Computed values

crystal, theory, remark, thermodynamic threshold energy at 0 K [eV]
gas-phase dissociative electron attachment e⁻ + SiF3(OiPr) → SiF2(OiPr) + F⁻, ωB97M-V//ωB97X-D3(BJ), not checked against measurements, 3.73
gas-phase dissociative ionization e⁻ + SbH2(NHMe) → SbH(NHMe)⁺ + H + 2 e⁻, ωB97M-V//ωB97X-D3(BJ), not checked against measurements, 9.66